Relaxed structures from a DFT study of interstitial Na at the 30° Shockley partial in Si (Fd-3m)

They can include metastable forms and reference structures, such as a clean host or a free molecule. Learned potentials proposed many of the starting structures, and made any amorphous part.

The defect in the dipole's cell (NaSi576, charge +1), relaxed in r2SCAN:
577
Lattice="20.5541 -18.8822 0.9265 19.5229 18.8822 -0.7957 0 0 15.3992" pbc="T T T"
Si 11.985 6.635 -0.263
Si 11.997 9.011 -0.304
Si 27.564 9.832 -0.265
Si 25.381 6.672 -0.178
Si 25.362 9.021 -0.186
Si 14.238 9.788 -0.191
Si 14.272 12.151 -0.16
Si 16.551 3.53 -0.084
Si 23.227 3.53 -0.074
Si 16.501 5.885 -0.149
Si 23.173 5.883 -0.126
Si 18.726 6.664 -0.122
Si 18.709 9.02 -0.136
Si 20.932 9.804 -0.134
Si 20.941 12.16 -0.104
Si 16.508 12.944 -0.109
Si 23.159 12.948 -0.132
Si 23.195 15.304 -0.066
Si 21.019 2.74 -0.047
Si 16.579 15.304 -0.026
Si 18.815 16.105 -0.011
Si 12.379 -0.41 0.14
Si 18.914 -0.398 0.082
Si 14.551 0.388 0.068
Si 21.119 0.387 0.061
Si 12.421 -2.777 0.265
Si 25.748 -2.745 0.262
Si 28.085 -6.666 0.411
Si 10.287 -6.032 0.433
Si 10.283 -3.724 0.435
Si 30.321 -5.845 0.517
Si 30.33 -3.452 0.467
Si 8.046 -6.72 0.555
Si 5.877 -2.772 0.669
Si 5.951 -0.392 0.847
Si 32.597 -2.72 0.86
Si 3.787 0.41 0.938
Si 39.553 -0.408 1.065
Si 37.363 0.399 1.116
Si 4.063 2.764 1.161
Si 6.332 3.529 1.243
Si 32.819 -0.373 1.278
Si 6.375 5.893 1.32
Si 33.115 3.615 1.427
Si 33.134 5.954 1.474
Si 8.625 6.644 1.521
Si 30.908 2.879 1.645
Si 28.698 6.724 1.604
Si 28.687 9.062 1.628
Si 10.875 9.833 1.585
Si 9.184 -0.623 1.716
Si 10.949 2.692 1.682
Si 13.138 5.872 1.687
Si 26.505 5.897 1.733
Si 15.363 9.017 1.746
Si 24.253 9.8 1.749
Si 24.35 2.745 1.85
Si 13.174 3.51 1.765
Si 26.548 3.544 1.783
Si 19.843 5.879 1.811
Si 15.37 6.658 1.764
Si 22.06 6.663 1.8
Si 22.038 9.016 1.788
Si 17.593 9.803 1.788
Si 24.254 12.149 1.775
Si 17.613 12.162 1.818
Si 19.841 12.95 1.831
Si 28.833 -0.379 1.939
Si 24.48 0.391 1.936
Si 17.68 2.743 1.863
Si 19.897 3.525 1.867
Si 19.897 15.307 1.905
Si 22.119 16.107 1.884
Si 15.596 -0.4 2.042
Si 22.274 -0.401 1.976
Si 11.245 0.366 2.038
Si 17.801 0.391 2.004
Si 17.966 -16.113 2.092
Si 20.191 -15.318 2.075
Si 20.24 -12.961 2.149
Si 20.175 -3.535 2.114
Si 15.723 -2.753 2.128
Si 22.391 -2.752 2.121
Si 15.823 -12.152 2.2
Si 22.469 -12.178 2.167
Si 15.822 -9.804 2.227
Si 22.485 -9.819 2.197
Si 18.038 -9.023 2.191
Si 24.718 -9.041 2.246
Si 18.015 -6.671 2.179
Si 24.707 -6.679 2.225
Si 13.57 -5.903 2.241
Si 20.232 -5.889 2.171
Si 13.525 -3.551 2.191
Si 26.901 -3.529 2.224
Si 11.386 -9.058 2.344
Si 26.938 -5.892 2.306
Si 9.168 -2.882 2.327
Si 29.124 -2.704 2.315
Si 30.89 0.619 2.258
Si 29.199 -9.856 2.407
Si 11.374 -6.721 2.369
Si 31.452 -6.665 2.473
Si 6.94 -5.951 2.498
Si 6.959 -3.614 2.545
Si 33.702 -5.914 2.67
Si 7.255 0.365 2.696
Si 33.753 -3.549 2.753
Si 36.019 -2.774 2.821
Si 2.72 -0.407 2.857
Si 0.532 0.401 2.906
Si 36.294 -0.418 3.034
Si 34.132 0.391 3.113
Si 7.476 2.705 3.152
Si 34.202 2.772 3.299
Si 32.026 6.727 3.415
Si 9.747 3.431 3.538
Si 29.79 3.725 3.533
Si 9.752 5.822 3.48
Si 29.787 6.034 3.537
Si 11.993 9.025 3.538
Si 11.988 6.644 3.582
Si 27.578 9.819 3.578
Si 14.319 2.733 3.731
Si 27.654 2.771 3.709
Si 16.497 5.878 3.704
Si 23.182 5.882 3.721
Si 18.722 6.662 3.729
Si 25.392 6.675 3.666
Si 18.709 9.019 3.714
Si 25.368 9.025 3.662
Si 14.233 9.805 3.655
Si 20.932 9.805 3.716
Si 14.259 12.174 3.679
Si 20.948 12.162 3.745
Si 16.5 12.95 3.744
Si 23.168 12.951 3.717
Si 27.695 0.404 3.833
Si 21.026 2.741 3.8
Si 16.544 3.522 3.769
Si 23.233 3.529 3.772
Si 16.558 15.31 3.817
Si 23.217 15.308 3.781
Si 18.796 16.106 3.84
Si 18.955 -0.396 3.919
Si 25.524 -0.399 3.911
Si 14.439 0.384 3.95
Si 21.16 0.389 3.897
Si 21.278 -16.114 3.993
Si 16.886 -15.309 4.039
Si 23.519 -15.321 4.02
Si 19.052 -2.749 4.027
Si 12.225 -0.429 4.047
Si 16.919 -12.952 4.106
Si 23.575 -12.962 4.095
Si 19.139 -12.169 4.082
Si 19.145 -9.813 4.112
Si 21.369 -9.032 4.118
Si 21.349 -6.676 4.104
Si 16.902 -5.89 4.104
Si 23.574 -5.898 4.134
Si 16.846 -3.538 4.052
Si 23.522 -3.542 4.067
Si 12.414 -2.774 4.122
Si 25.742 -2.746 4.108
Si 25.818 -12.188 4.162
Si 12.508 -9.825 4.239
Si 25.842 -9.821 4.185
Si 14.714 -9.024 4.161
Si 14.692 -6.676 4.154
Si 28.083 -9.043 4.303
Si 28.091 -6.663 4.256
Si 10.243 -5.911 4.29
Si 10.224 -3.551 4.299
Si 30.344 -3.456 4.299
Si 8.043 -6.719 4.404
Si 30.33 -5.845 4.357
Si 5.918 -2.79 4.514
Si 6.131 -0.429 4.636
Si 32.629 -2.731 4.659
Si 3.924 0.392 4.744
Si 30.935 0.62 4.715
Si 32.988 -0.397 5.001
Si 39.504 -0.408 4.951
Si 37.317 0.401 5.008
Si 4.082 2.756 5.002
Si 6.346 3.519 5.077
Si 33.133 3.632 5.237
Si 6.384 5.886 5.161
Si 33.14 5.966 5.315
Si 30.937 2.876 5.36
Si 8.63 6.643 5.366
Si 10.874 9.835 5.435
Si 10.921 2.679 5.546
Si 13.127 5.864 5.536
Si 28.689 6.742 5.492
Si 28.685 9.074 5.497
Si 13.158 3.497 5.618
Si 26.538 3.549 5.632
Si 26.499 5.903 5.59
Si 15.361 6.656 5.612
Si 22.062 6.663 5.645
Si 15.358 9.019 5.589
Si 22.039 9.015 5.636
Si 17.591 9.801 5.635
Si 24.253 9.797 5.598
Si 24.25 12.146 5.629
Si 28.988 -0.356 5.685
Si 17.685 2.743 5.711
Si 24.342 2.747 5.706
Si 19.901 3.526 5.715
Si 19.846 5.88 5.659
Si 17.614 12.16 5.663
Si 19.843 12.95 5.677
Si 19.896 15.307 5.746
Si 22.123 16.107 5.725
Si 15.632 -0.401 5.847
Si 17.828 0.392 5.825
Si 24.439 0.394 5.828
Si 17.96 -16.11 5.948
Si 20.187 -15.315 5.932
Si 22.244 -0.401 5.854
Si 20.237 -12.957 6.001
Si 22.467 -12.172 6.019
Si 15.829 -12.146 6.044
Si 22.486 -9.813 6.047
Si 18.04 -9.022 6.042
Si 18.013 -6.67 6.032
Si 20.229 -5.89 6.022
Si 13.533 -3.554 6.04
Si 20.169 -3.536 5.964
Si 15.73 -2.754 5.97
Si 22.383 -2.754 5.968
Si 11.089 0.348 5.988
Si 15.824 -9.799 6.076
Si 24.72 -9.034 6.097
Si 24.713 -6.671 6.073
Si 13.576 -5.905 6.083
Si 26.948 -5.881 6.149
Si 26.916 -3.514 6.065
Si 29.151 -2.686 6.141
Si 11.388 -9.061 6.169
Si 11.379 -6.726 6.17
Si 29.201 -9.856 6.254
Si 31.446 -6.663 6.322
Si 9.143 -2.872 6.305
Si 6.935 -5.956 6.353
Si 6.943 -3.62 6.425
Si 33.694 -5.913 6.524
Si 33.759 -3.544 6.574
Si 36.012 -2.764 6.676
Si 2.779 -0.406 6.656
Si 0.587 0.399 6.72
Si 7.089 0.394 6.651
Si 36.185 -0.401 6.92
Si 9.14 -0.62 6.961
Si 33.999 0.46 6.966
Si 7.447 2.723 7.022
Si 34.172 2.816 7.143
Si 29.828 3.589 7.337
Si 9.744 5.826 7.333
Si 32.031 6.728 7.264
Si 9.731 3.439 7.394
Si 29.823 5.942 7.37
Si 11.984 6.642 7.431
Si 11.994 9.02 7.384
Si 27.565 9.831 7.431
Si 25.382 6.673 7.52
Si 25.362 9.022 7.513
Si 14.233 9.802 7.502
Si 14.262 12.17 7.523
Si 27.841 0.42 7.617
Si 14.331 2.735 7.576
Si 27.656 2.77 7.551
Si 16.551 3.53 7.616
Si 23.226 3.531 7.625
Si 16.501 5.886 7.551
Si 23.173 5.883 7.573
Si 18.726 6.665 7.578
Si 18.708 9.021 7.564
Si 20.932 9.804 7.566
Si 20.941 12.161 7.596
Si 16.503 12.949 7.588
Si 23.159 12.948 7.568
Si 23.194 15.304 7.634
Si 25.628 -0.393 7.727
Si 21.019 2.74 7.653
Si 16.561 15.308 7.663
Si 18.803 16.106 7.686
Si 21.289 -16.115 7.837
Si 12.379 -0.411 7.84
Si 18.913 -0.398 7.782
Si 14.551 0.388 7.768
Si 21.118 0.387 7.76
Si 16.875 -15.302 7.891
Si 23.53 -15.324 7.861
Si 23.58 -12.964 7.939
Si 19.136 -12.167 7.934
Si 16.839 -3.536 7.904
Si 23.516 -3.538 7.911
Si 19.047 -2.75 7.879
Si 25.737 -2.744 7.937
Si 16.914 -12.947 7.958
Si 25.823 -12.195 8.006
Si 19.146 -9.811 7.962
Si 25.843 -9.826 8.032
Si 14.709 -9.027 8.012
Si 21.37 -9.031 7.969
Si 14.683 -6.678 8.007
Si 21.352 -6.674 7.953
Si 16.893 -5.889 7.956
Si 23.578 -5.895 7.981
Si 12.422 -2.777 7.965
Si 12.495 -9.809 8.091
Si 28.087 -6.662 8.103
Si 10.288 -6.032 8.133
Si 10.283 -3.724 8.135
Si 30.333 -3.446 8.148
Si 28.083 -9.044 8.151
Si 30.327 -5.841 8.21
Si 8.047 -6.721 8.253
Si 5.877 -2.772 8.37
Si 32.647 -2.695 8.477
Si 5.951 -0.392 8.548
Si 3.786 0.409 8.64
Si 39.554 -0.409 8.766
Si 37.366 0.402 8.817
Si 32.855 -0.268 8.881
Si 4.063 2.763 8.862
Si 6.331 3.527 8.943
Si 6.374 5.891 9.02
Si 33.136 3.632 9.121
Si 33.142 5.97 9.172
Si 8.624 6.642 9.22
Si 30.894 3.015 9.317
Si 28.696 6.731 9.302
Si 28.687 9.067 9.328
Si 10.876 9.825 9.281
Si 9.185 -0.624 9.416
Si 10.949 2.693 9.381
Si 13.137 5.875 9.382
Si 26.504 5.902 9.433
Si 15.359 9.025 9.44
Si 24.254 9.8 9.448
Si 24.349 2.747 9.55
Si 13.173 3.513 9.463
Si 26.546 3.549 9.482
Si 19.844 5.879 9.511
Si 15.368 6.664 9.46
Si 22.06 6.663 9.499
Si 22.039 9.016 9.487
Si 17.591 9.806 9.485
Si 24.254 12.148 9.474
Si 17.609 12.165 9.515
Si 19.838 12.951 9.53
Si 28.821 -0.375 9.631
Si 24.475 0.393 9.636
Si 17.68 2.743 9.563
Si 19.897 3.525 9.567
Si 19.889 15.308 9.602
Si 22.113 16.106 9.583
Si 15.596 -0.4 9.742
Si 22.27 -0.4 9.676
Si 11.246 0.367 9.737
Si 17.802 0.391 9.704
Si 17.964 -16.111 9.791
Si 20.19 -15.318 9.776
Si 20.238 -12.961 9.848
Si 20.175 -3.534 9.813
Si 15.725 -2.753 9.828
Si 22.391 -2.751 9.819
Si 22.468 -12.181 9.867
Si 15.83 -12.143 9.9
Si 15.825 -9.797 9.927
Si 22.481 -9.822 9.896
Si 18.041 -9.02 9.891
Si 24.714 -9.048 9.945
Si 18.016 -6.669 9.879
Si 24.697 -6.688 9.924
Si 13.571 -5.902 9.941
Si 20.233 -5.888 9.87
Si 13.526 -3.55 9.891
Si 26.827 -3.553 9.916
Si 30.855 0.78 9.861
Si 11.388 -9.058 10.045
Si 26.93 -5.913 10.003
Si 9.169 -2.883 10.026
Si 29.04 -2.773 9.997
Si 29.197 -9.858 10.105
Si 11.375 -6.721 10.069
Si 31.452 -6.677 10.163
Si 6.941 -5.954 10.198
Si 6.96 -3.616 10.245
Si 33.697 -5.913 10.363
Si 7.255 0.365 10.397
Si 33.752 -3.547 10.451
Si 36.018 -2.773 10.524
Na 31.359 -1.62 10.627
Si 2.716 -0.407 10.559
Si 0.525 0.398 10.611
Si 36.284 -0.417 10.73
Si 34.114 0.379 10.82
Si 7.476 2.705 10.851
Si 34.191 2.765 11.007
Si 32.03 6.728 11.119
Si 9.747 3.43 11.237
Si 29.779 3.754 11.248
Si 9.751 5.82 11.179
Si 29.783 6.058 11.246
Si 11.994 9.021 11.238
Si 11.988 6.641 11.281
Si 27.58 9.816 11.282
Si 14.318 2.734 11.429
Si 27.651 2.778 11.408
Si 16.496 5.881 11.401
Si 23.183 5.883 11.421
Si 18.721 6.663 11.428
Si 25.392 6.676 11.368
Si 18.708 9.02 11.412
Si 25.368 9.026 11.362
Si 14.231 9.807 11.353
Si 20.931 9.805 11.415
Si 14.257 12.177 11.378
Si 20.946 12.162 11.443
Si 16.499 12.949 11.444
Si 23.168 12.95 11.415
Si 27.696 0.408 11.533
Si 21.027 2.742 11.501
Si 16.544 3.523 11.467
Si 23.234 3.529 11.473
Si 16.553 15.307 11.522
Si 23.215 15.308 11.479
Si 18.791 16.105 11.541
Si 18.956 -0.396 11.62
Si 25.523 -0.395 11.609
Si 14.438 0.385 11.649
Si 21.16 0.389 11.599
Si 21.273 -16.117 11.694
Si 16.88 -15.315 11.74
Si 23.516 -15.325 11.72
Si 19.055 -2.749 11.728
Si 12.226 -0.428 11.747
Si 16.916 -12.956 11.807
Si 23.57 -12.967 11.795
Si 19.136 -12.172 11.782
Si 19.144 -9.815 11.813
Si 21.368 -9.034 11.819
Si 21.347 -6.677 11.805
Si 16.903 -5.889 11.805
Si 23.573 -5.899 11.835
Si 16.847 -3.538 11.752
Si 23.512 -3.542 11.771
Si 12.415 -2.774 11.822
Si 25.729 -2.742 11.821
Si 25.812 -12.197 11.862
Si 12.51 -9.824 11.941
Si 25.832 -9.832 11.885
Si 14.715 -9.022 11.862
Si 14.693 -6.675 11.854
Si 28.072 -9.066 12.005
Si 28.067 -6.693 11.963
Si 10.244 -5.912 11.991
Si 10.224 -3.551 11.998
Si 8.045 -6.721 12.105
Si 30.32 -5.945 12.075
Si 30.294 -3.594 12.089
Si 5.918 -2.791 12.212
Si 6.131 -0.43 12.335
Si 3.923 0.39 12.443
Si 30.946 0.66 12.398
Si 32.68 -2.851 12.485
Si 32.984 -0.432 12.739
Si 39.488 -0.409 12.654
Si 37.294 0.396 12.717
Si 4.081 2.754 12.701
Si 6.344 3.516 12.777
Si 6.381 5.883 12.862
Si 33.141 3.629 12.951
Si 33.143 5.965 13.021
Si 30.939 2.901 13.069
Si 8.628 6.636 13.067
Si 10.878 9.812 13.145
Si 10.921 2.679 13.246
Si 13.127 5.864 13.237
Si 28.691 6.738 13.21
Si 28.686 9.072 13.205
Si 13.158 3.497 13.317
Si 26.541 3.55 13.336
Si 26.499 5.904 13.292
Si 15.361 6.656 13.31
Si 22.062 6.663 13.345
Si 15.358 9.019 13.288
Si 22.038 9.015 13.335
Si 17.591 9.8 13.334
Si 24.252 9.798 13.298
Si 24.25 12.146 13.328
Si 29 -0.35 13.376
Si 17.685 2.744 13.409
Si 24.344 2.747 13.408
Si 19.9 3.526 13.414
Si 19.846 5.88 13.358
Si 17.615 12.159 13.363
Si 19.843 12.949 13.376
Si 19.897 15.306 13.445
Si 22.124 16.106 13.423
Si 15.632 -0.4 13.546
Si 17.828 0.392 13.525
Si 24.444 0.393 13.532
Si 20.181 -15.319 13.632
Si 22.247 -0.401 13.555
Si 17.952 -16.116 13.65
Si 20.233 -12.961 13.702
Si 22.464 -12.175 13.72
Si 15.83 -12.147 13.746
Si 22.483 -9.815 13.748
Si 18.04 -9.022 13.743
Si 18.013 -6.67 13.733
Si 20.23 -5.89 13.723
Si 13.533 -3.553 13.74
Si 20.17 -3.536 13.667
Si 15.73 -2.753 13.669
Si 22.384 -2.753 13.676
Si 11.089 0.348 13.687
Si 15.824 -9.8 13.777
Si 24.718 -9.037 13.798
Si 24.71 -6.673 13.776
Si 13.576 -5.905 13.784
Si 26.904 -3.513 13.777
Si 11.388 -9.062 13.871
Si 11.379 -6.726 13.87
Si 26.945 -5.884 13.857
Si 29.137 -2.686 13.874
Si 29.198 -9.865 13.959
Si 31.452 -6.695 14.049
Si 9.142 -2.872 14.004
Si 6.935 -5.957 14.053
Si 6.942 -3.62 14.123
Si 33.703 -5.941 14.243
Si 7.09 0.393 14.349
Si 33.79 -3.584 14.402
Si 36.026 -2.769 14.394
Si 2.776 -0.406 14.354
Si 0.583 0.398 14.417
Si 36.153 -0.401 14.632
Si 9.14 -0.621 14.66
Si 33.945 0.424 14.742
Si 7.447 2.722 14.722
Si 34.159 2.788 14.861
Si 9.744 5.823 15.035
Si 32.03 6.725 14.968
Si 9.731 3.437 15.094
Si 29.847 3.554 15.078
Si 29.831 5.915 15.082
Si 27.854 0.417 15.325
Si 14.331 2.735 15.275
Si 27.661 2.764 15.251
Si 25.638 -0.396 15.428
Si 21.288 -16.116 15.536
Si 16.863 -15.316 15.595
Si 23.528 -15.325 15.56
Si 23.579 -12.965 15.638
Si 19.131 -12.173 15.635
Si 16.838 -3.536 15.604
Si 23.524 -3.537 15.617
Si 19.046 -2.75 15.58
Si 16.908 -12.957 15.659
Si 25.822 -12.196 15.706
Si 19.144 -9.815 15.663
Si 25.842 -9.827 15.733
Si 14.708 -9.029 15.712
Si 21.368 -9.032 15.67
Si 14.682 -6.68 15.707
Si 21.352 -6.675 15.654
Si 16.893 -5.889 15.656
Si 23.578 -5.894 15.684
Si 12.494 -9.812 15.791
Si 28.081 -9.047 15.853
